Formula; System; Theory; Remark; Increase in s-electron count within the atomic sphere relative to the same atom without the defect
a-InGaZnO4 (low density, 4.75 g/cc); "In atom (with a share of the trapped electrons; neighbours O at 2.07, 2.15, 2.19 and 2.30 Å; nearest metal In at 2.96 Å; 1.95 Å from the defect) at an O vacancy (charge 0; the missing O was bonded to 3 In; nearest metals In at 1.9 Å, In at 2.0 Å, In at 3.0 Å, Zn at 3.3 Å and In at 3.6 Å)"; r²SCAN; a learned potential made the glass; 0.08
amorphous In-Ga-Zn-O (In:Ga:Zn = 5:1:6); "Zn atom (with a share of the trapped electrons; neighbours O at 1.97, 2.01 and 2.03 Å; nearest metal In at 2.56 Å; 4.76 Å from the defect) at interstitial H (charge -1; as a hydroxyl; nearest metals In at 2.2 Å, Zn at 2.4 Å, Zn at 2.5 Å, In at 2.5 Å and In at 2.9 Å)"; r²SCAN; "a learned potential made the glass; metals trap two of the electrons, and in HSE06 such forms are almost never as stable as charge +1; includes a lasting rearrangement of the glass"; 0.08
amorphous In-Ga-Zn-O (In:Ga:Zn = 1:1:2); "In atom (with a share of the trapped electrons; neighbours O at 2.08, 2.31, 2.38 and 2.38 Å; nearest metal Zn at 2.53 Å; 2.63 Å from the defect) at an O vacancy (charge 0; the missing O was bonded to 2 In and 2 Zn; nearest metals Zn at 1.7 Å, In at 2.2 Å, In at 2.6 Å, Zn at 3.0 Å and Ga at 3.1 Å)"; r²SCAN; a learned potential made the glass; 0.20
non-crystalline In-Ga oxide of metal composition In:Ga = 3:1; "In atom (with a share of the trapped electrons; neighbours O at 2.15, 2.18, 2.21 and 2.29 Å; nearest metal In at 3.12 Å; 3.82 Å from the defect) at interstitial H (charge -1; as a hydroxyl; nearest metals In at 2.6 Å, In at 2.6 Å, In at 3.2 Å, Ga at 3.2 Å and In at 3.3 Å)"; r²SCAN; "a learned potential made the glass; it may ionize in a larger cell; metals trap two of the electrons, and in HSE06 such forms are almost never as stable as charge +1"; 0.12
non-crystalline Ga-Zn oxide of metal composition Ga:Zn = 2:1; "Ga atom (with a share of the trapped electrons; neighbours O at 1.88, 1.92 and 1.93 Å; nearest metal Zn at 2.35 Å; 3.33 Å from the defect) at interstitial H (charge -1; as a hydroxyl; nearest metals Ga at 2.4 Å, Zn at 2.4 Å, Ga at 2.7 Å, Ga at 2.9 Å and Ga at 2.9 Å)"; r²SCAN; "a learned potential made the glass; metals trap two of the electrons, and in HSE06 such forms are almost never as stable as charge +1; includes a lasting rearrangement of the glass"; 0.15
amorphous In-Ga-Zn-O (In:Ga:Zn = 1:4:1); "Ga atom (with a share of the trapped electrons; neighbours O at 1.90, 1.91 and 1.98 Å; nearest metal Ga at 2.67 Å; 1.31 Å from the defect) at an O vacancy (charge 0; the missing O was bonded to 1 In and 2 Ga; nearest metals Ga at 1.3 Å, Ga at 1.7 Å, In at 2.5 Å, Ga at 3.1 Å and Ga at 3.4 Å)"; r²SCAN; a learned potential made the glass; 0.12
amorphous In-Ga-Zn-O (In:Ga:Zn = 2:1:3); "Zn atom (with a share of the trapped electrons; neighbours O at 1.93, 2.03 and 2.17 Å; nearest metal Zn at 2.41 Å; 2.7 Å from the defect) at interstitial H (charge -1; as a hydroxyl; nearest metals Zn at 2.3 Å, Zn at 2.4 Å, Zn at 2.5 Å, In at 2.5 Å and Zn at 2.7 Å)"; r²SCAN; "a learned potential made the glass; it may ionize in a larger cell; metals trap two of the electrons, and in HSE06 such forms are almost never as stable as charge +1; includes a lasting rearrangement of the glass"; 0.10
amorphous In-Ga oxide (In:Ga = 1:5); "Ga atom (with a share of the trapped electrons; neighbours O at 1.84, 1.90 and 1.94 Å; nearest metal Ga at 2.55 Å; 4.61 Å from the defect) at an O vacancy holding one H (charge -1; as H on metal; the missing O was bonded to 3 Ga; nearest metals Ga at 2.1 Å, Ga at 2.2 Å, Ga at 2.3 Å, Ga at 3.1 Å and Ga at 3.7 Å)"; r²SCAN; "a learned potential made the glass; metals trap two of the electrons, and in HSE06 such forms are almost never as stable as charge +1; includes a lasting rearrangement of the glass"; 0.12
non-crystalline In-Zn oxide of metal composition In:Zn = 1:3; "In atom (with a share of the trapped electrons; neighbours O at 2.14, 2.19 and 2.20 Å; nearest metal Zn at 2.86 Å; 1.7 Å from the defect) at an O vacancy (charge 0; the missing O was bonded to 1 In and 3 Zn; nearest metals In at 1.7 Å, Zn at 1.8 Å, Zn at 1.9 Å, Zn at 2.3 Å and Zn at 3.4 Å)"; r²SCAN; a learned potential made the glass; 0.15
amorphous In-Ga-Zn-O (In:Ga:Zn = 5:1:3); "Zn atom (with a share of the trapped electrons; neighbours O at 1.98, 2.06, 2.09 and 2.22 Å; nearest metal In at 2.55 Å; 2.3 Å from the defect) at an O vacancy holding one H (charge -1; as H on metal; the missing O was bonded to 2 In, 1 Ga and 1 Zn; nearest metals Ga at 2.0 Å, In at 2.2 Å, In at 2.2 Å, Zn at 2.3 Å and In at 3.4 Å)"; r²SCAN; "a learned potential made the glass; it may ionize in a larger cell; metals trap two of the electrons, and in HSE06 such forms are almost never as stable as charge +1"; 0.07
non-crystalline In-Zn oxide of metal composition In:Zn = 5:1; "In atom (with a share of the trapped electrons; neighbours O at 2.16, 2.18, 2.18, 2.27 and 2.30 Å; nearest metal In at 3.08 Å; 2.84 Å from the defect) at interstitial H (charge -1; as a hydroxyl; nearest metals In at 2.7 Å, In at 2.8 Å, In at 2.8 Å, In at 2.8 Å and In at 2.9 Å)"; r²SCAN; "a learned potential made the glass; metals trap two of the electrons, and in HSE06 such forms are almost never as stable as charge +1; includes a lasting rearrangement of the glass"; 0.05
non-crystalline In-Ga oxide of metal composition In:Ga = 1:2; "In atom (with a share of the trapped electrons; neighbours O at 2.08, 2.15, 2.16, 2.23 and 2.30 Å; nearest metal In at 2.72 Å; 5.31 Å from the defect) at interstitial H (charge -1; as a hydroxyl; nearest metals Ga at 2.4 Å, In at 2.5 Å, In at 2.8 Å, Ga at 2.9 Å and Ga at 3.0 Å)"; r²SCAN; "a learned potential made the glass; it may ionize in a larger cell; metals trap two of the electrons, and in HSE06 such forms are almost never as stable as charge +1"; 0.05
amorphous In-Ga-Zn oxide (In:Ga:Zn = 2:2:1); "Zn atom (with a share of the trapped electrons; neighbours O at 1.95, 2.12 and 2.29 Å; nearest metal Zn at 2.50 Å; 2.57 Å from the defect) at interstitial H (charge -1; as a hydroxyl; nearest metals Ga at 2.4 Å, Zn at 2.6 Å, Zn at 2.6 Å, In at 2.8 Å and Ga at 2.9 Å)"; r²SCAN; "a learned potential made the glass; it may ionize in a larger cell; metals trap two of the electrons, and in HSE06 such forms are almost never as stable as charge +1"; 0.12
amorphous In-Ga-Zn-O (In:Ga:Zn = 1:1:4); "Ga atom (with a share of the trapped electrons; neighbours O at 1.88, 1.96 and 2.00 Å; nearest metal In at 2.77 Å; 4.32 Å from the defect) at an O vacancy holding one H (charge -1; as H on metal; the missing O was bonded to 1 In and 2 Zn; nearest metals Zn at 1.9 Å, Zn at 1.9 Å, In at 2.5 Å, Zn at 3.0 Å and Ga at 3.1 Å)"; r²SCAN; "a learned potential made the glass; metals trap two of the electrons, and in HSE06 such forms are almost never as stable as charge +1; includes a lasting rearrangement of the glass"; 0.10
amorphous In-Ga-Zn oxide (In:Ga:Zn = 2:1:2); "In atom (with a share of the trapped electrons; neighbours O at 2.08, 2.35, 2.35 and 2.48 Å; nearest metal In at 2.87 Å; 2.06 Å from the defect) at an O vacancy holding one H (charge -1; as H on metal; the missing O was bonded to 3 In; nearest metals In at 2.1 Å, In at 2.1 Å, In at 2.2 Å, Ga at 3.3 Å and In at 3.3 Å)"; r²SCAN; "a learned potential made the glass; metals trap two of the electrons, and in HSE06 such forms are almost never as stable as charge +1"; 0.21
amorphous In-Ga-Zn-O (In:Ga:Zn = 1:3:2); "In atom (with a share of the trapped electrons; neighbours O at 2.14 and 2.43 Å; nearest metal Ga at 3.01 Å; 2.57 Å from the defect) at interstitial H (charge -1; as a hydroxyl; nearest metals Ga at 2.4 Å, Ga at 2.4 Å, In at 2.6 Å, In at 2.6 Å and Ga at 3.0 Å)"; r²SCAN; "a learned potential made the glass; it may ionize in a larger cell; metals trap two of the electrons, and in HSE06 such forms are almost never as stable as charge +1"; 0.47
amorphous In-Ga-Zn oxide (In:Ga:Zn = 1:3:6); "Ga atom (with a share of the trapped electrons; neighbours O at 1.85, 1.90 and 1.91 Å; nearest metal Ga at 2.37 Å; 4.1 Å from the defect) at an O vacancy holding one H (charge -1; as H on metal; the missing O was bonded to 1 Ga and 3 Zn; nearest metals Ga at 1.8 Å, Zn at 1.9 Å, Zn at 2.2 Å, Zn at 2.6 Å and Zn at 3.3 Å)"; r²SCAN; "a learned potential made the glass; metals trap two of the electrons, and in HSE06 such forms are almost never as stable as charge +1"; 0.11
non-crystalline Ga-Zn oxide of metal composition Ga:Zn = 1:5; "Zn atom (with a share of the trapped electrons; neighbours O at 1.95 and 1.99 Å; nearest metal Zn at 2.39 Å; 1.36 Å from the defect) at an O vacancy (charge 0; the missing O was bonded to 4 Zn; nearest metals Zn at 1.4 Å, Zn at 1.9 Å, Zn at 1.9 Å, Ga at 3.3 Å and Zn at 3.5 Å)"; r²SCAN; a learned potential made the glass; 0.18
amorphous In-Ga-Zn-O (In:Ga:Zn = 10:1:1); "In atom (with a share of the trapped electrons; neighbours O at 2.13, 2.15, 2.18 and 2.59 Å; nearest metal In at 2.91 Å; 4.44 Å from the defect) at interstitial H (charge -1; as a hydroxyl; nearest metals Ga at 2.4 Å, In at 2.4 Å, Zn at 2.6 Å, In at 2.8 Å and In at 3.1 Å)"; r²SCAN; "a learned potential made the glass; metals trap two of the electrons, and in HSE06 such forms are almost never as stable as charge +1; includes a lasting rearrangement of the glass"; 0.13
amorphous In-Ga-Zn-O (In:Ga:Zn = 4:1:1); "Zn atom (with a share of the trapped electrons; neighbours O at 1.93, 1.94 and 2.15 Å; nearest metal In at 2.64 Å; 1.76 Å from the defect) at an O vacancy holding one H (charge -1; as H on metal; the missing O was bonded to 2 In, 1 Ga and 1 Zn; nearest metals Zn at 1.8 Å, In at 1.8 Å, Zn at 2.5 Å, In at 2.7 Å and In at 3.5 Å)"; r²SCAN; "a learned potential made the glass; it may ionize in a larger cell; metals trap two of the electrons, and in HSE06 such forms are almost never as stable as charge +1"; 0.05
amorphous In-Ga-Zn oxide (In:Ga:Zn = 1:2:1); "Ga atom (with a share of the trapped electrons; neighbours O at 1.88, 2.01 and 2.04 Å; nearest metal Ga at 2.52 Å; 1.55 Å from the defect) at an O vacancy (charge 0; the missing O was bonded to 3 Ga; nearest metals Ga at 1.5 Å, Ga at 1.7 Å, Ga at 2.6 Å, Ga at 3.4 Å and Zn at 3.4 Å)"; r²SCAN; a learned potential made the glass; 0.10
non-crystalline In-Zn oxide of metal composition In:Zn = 1:5; "Zn atom (with a share of the trapped electrons; neighbours O at 1.95, 1.97 and 1.99 Å; nearest metal Zn at 2.63 Å; 2.49 Å from the defect) at interstitial H (charge -1; as a hydroxyl; nearest metals Zn at 2.4 Å, Zn at 2.5 Å, Zn at 2.5 Å, Zn at 2.6 Å and Zn at 2.7 Å)"; r²SCAN; "a learned potential made the glass; metals trap two of the electrons, and in HSE06 such forms are almost never as stable as charge +1; includes a lasting rearrangement of the glass"; 0.04
amorphous In-Ga-Zn oxide (In:Ga:Zn = 2:1:1); "In atom (with a share of the trapped electrons; neighbours O at 2.11, 2.22, 2.23 and 2.42 Å; nearest metal Zn at 2.56 Å; 2.94 Å from the defect) at an O vacancy holding one H (charge -1; as H on metal; the missing O was bonded to 2 In and 2 Zn; nearest metals Zn at 1.5 Å, Zn at 2.1 Å, In at 2.5 Å, In at 2.5 Å and In at 2.9 Å)"; r²SCAN; "a learned potential made the glass; it may ionize in a larger cell; metals trap two of the electrons, and in HSE06 such forms are almost never as stable as charge +1; includes a lasting rearrangement of the glass"; 0.18